* Pt$_{10}$AuAlP$_{2}$ in Pmmm, orthorhombic: MACE-MPA-0 (machine-learned potential) arithmetic mean of the Voigt and Reuss shear moduli 56.99 GPa, Hill-averaged Young's modulus 157.2 GPa
* TaMoPt$_{4}$Si$_{6}$ in Pm, monoclinic: MACE-MPA-0 (machine-learned potential) arithmetic mean of the Voigt and Reuss shear moduli 88.09 GPa, Hill-averaged Young's modulus 229.3 GPa
* wurtzite zinc(II) oxide in P6$_{3}$mc, hexagonal: PBE+D3(BJ) arithmetic mean of the Voigt and Reuss shear moduli 39.29 GPa, Hill-averaged Young's modulus 107.5 GPa, E − E$_{ZB}$ -6.27 meV per atom, Poisson's ratio (Hill) 0.368, longitudinal sound velocity v$_{l}$ (polycrystalline) 5.797 km/s; vs observed: shear modulus 45.6 GPa (ceramic, pore-free), Young's modulus 123.5 GPa (polycrystal, 298 K), Poisson's ratio 0.356 (wurtzite, single crystal, average computed from measured stiffnesses), longitudinal speed of sound 6.4 km/s (300 K)
* Co2AgCu in P-6m2: EAM (force field) arithmetic mean of the Voigt and Reuss shear moduli 44.38 GPa, Hill-averaged Young's modulus 120.5 GPa, single-crystal elastic constant C11 201.4 GPa, single-crystal elastic constant C12 124.1 GPa, single-crystal elastic constant C13 96.30 GPa, single-crystal elastic constant C33 230.1 GPa
* In5BN6 in Cm: SevenNet-l3i5 (machine-learned potential) arithmetic mean of the Voigt and Reuss shear moduli 57.42 GPa, Hill-averaged Young's modulus 150.9 GPa, Poisson's ratio (Hill) 0.315, longitudinal sound velocity v$_{l}$ (polycrystalline) 5.655 km/s, S-wave velocity of the polycrystalline material 2.942 km/s, elastic Debye temperature θ$_{D}$ 407.1 K
* half-Heusler niobium iron antimonide: PET-OMat-S (machine-learned potential) arithmetic mean of the Voigt and Reuss shear moduli 88.31 GPa, Hill-averaged Young's modulus 220.2 GPa, single-crystal elastic constant C11 310.1 GPa, single-crystal elastic constant C12 62.06 GPa, single-crystal elastic constant C44 70.17 GPa, Poisson's ratio (Hill) 0.246
* BaGa$_{2}$B$_{2}$ in I4/mmm, tetragonal: PET-OMat-S (machine-learned potential) arithmetic mean of the Voigt and Reuss shear moduli 40.74 GPa, Hill-averaged Young's modulus 100.2 GPa, single-crystal elastic constant C11 139.3 GPa, single-crystal elastic constant C12 37.95 GPa, single-crystal elastic constant C13 41.92 GPa, single-crystal elastic constant C33 66.86 GPa
* CsYCdN$_{2}$ in P$\bar{4}$m2, tetragonal: PET-MAD-S 1.6 (machine-learned potential) arithmetic mean of the Voigt and Reuss shear moduli 19.75 GPa, Hill-averaged Young's modulus 51.05 GPa, single-crystal elastic constant C11 95.06 GPa, single-crystal elastic constant C12 48.19 GPa, single-crystal elastic constant C13 12.12 GPa, single-crystal elastic constant C33 58.42 GPa
* InAlSe$_{3}$ in P6$_{3}$/mmc, hexagonal: DFT (PBE) arithmetic mean of the Voigt and Reuss shear moduli 21.76 GPa, Hill-averaged Young's modulus 58.17 GPa, single-crystal elastic constant C11 82.57 GPa, single-crystal elastic constant C12 59.91 GPa, single-crystal elastic constant C13 33.05 GPa, single-crystal elastic constant C33 117.2 GPa
* TiTa$_{2}$Co$_{9}$ in P4/mmm, tetragonal: PET-OMat-S (machine-learned potential) arithmetic mean of the Voigt and Reuss shear moduli 110.6 GPa, Hill-averaged Young's modulus 283.6 GPa, single-crystal elastic constant C11 301.6 GPa, single-crystal elastic constant C12 175.8 GPa, single-crystal elastic constant C13 174.3 GPa, single-crystal elastic constant C33 300.2 GPa
* GaB3As4 in Pmm2: DFT (PBEsol) arithmetic mean of the Voigt and Reuss shear moduli 90.05 GPa, Hill-averaged Young's modulus 214.8 GPa, Poisson's ratio (Hill) 0.193, Vickers hardness (empirical model) 13.60 GPa, longitudinal sound velocity v$_{l}$ (polycrystalline) 6.666 km/s
* CsKMgSe$_{2}$ in P$\bar{4}$m2, tetragonal: PET-OMAD-S (machine-learned potential) arithmetic mean of the Voigt and Reuss shear moduli 9.91 GPa, Hill-averaged Young's modulus 26.44 GPa, single-crystal elastic constant C11 37.83 GPa, single-crystal elastic constant C12 21.68 GPa, single-crystal elastic constant C13 17.97 GPa, single-crystal elastic constant C33 48.28 GPa
* barium indium tantalate in P4/mmm, tetragonal: PET-MAD-S 1.6 (machine-learned potential) arithmetic mean of the Voigt and Reuss shear moduli 86.94 GPa, Hill-averaged Young's modulus 217.3 GPa, single-crystal elastic constant C11 303.9 GPa, single-crystal elastic constant C12 91.00 GPa, single-crystal elastic constant C13 75.05 GPa, single-crystal elastic constant C33 229.2 GPa
* YLaAl2O6 in P-3m1: SevenNet-0+D3(BJ) (machine-learned potential) arithmetic mean of the Voigt and Reuss shear moduli 53.08 GPa, Hill-averaged Young's modulus 143.5 GPa, single-crystal elastic constant C11 186.7 GPa, single-crystal elastic constant C12 131.5 GPa, single-crystal elastic constant C13 145.9 GPa, single-crystal elastic constant C33 267.3 GPa
* ordered Ta$_{0.5}$Nb$_{0.5}$NiAl$_{2}$ in Cm, monoclinic: PET-OMat-S (machine-learned potential) arithmetic mean of the Voigt and Reuss shear moduli 49.07 GPa, Hill-averaged Young's modulus 131.7 GPa
* SrTiNi$_{2}$Zn in Amm2, orthorhombic: PET-OMat-S (machine-learned potential) arithmetic mean of the Voigt and Reuss shear moduli 20.24 GPa, Hill-averaged Young's modulus 53.72 GPa, Poisson's ratio (Hill) 0.327, longitudinal sound velocity v$_{l}$ (polycrystalline) 3.747 km/s, S-wave velocity of the polycrystalline material 1.900 km/s, elastic Debye temperature θ$_{D}$ 238.2 K